Calculated properties

Ti4MnIn3 (P4/mmm) | r²SCAN | bulk modulus B$_{0}$: 97 GPa
BaSiH$_{6}$ (R-3m) | r²SCAN | mean ΔE for complete H$_{2}$ loss: 0.50 eV per molecule | theoretical gravimetric H$_{2}$ release capacity: 3.53 %
Mg15Ni7Al8O15 (P4/mmm), double counting: following, bands: pbesol, kelvin: 600 | PBEsol+DMFT at 600 K, paramagnetic | energy gap from paramagnetic DMFT: 0.0 eV | DMFT mass enhancement: 1.04 | Sommerfeld constant per formula unit calculated within DMFT: 8.7 mJ/(mol K²) | largest long-lived local moment of the paramagnet along a single axis from dynamical mean-field theory: 0.03 Bohr magnetons | largest instantaneous local magnetic moment along one axis from DMFT: 0.81 Bohr magnetons
AlHfVO$_{6}$ (Pna2$_{1}$), spin polarisation off | r²SCAN | volume: 9.8 Å³/atom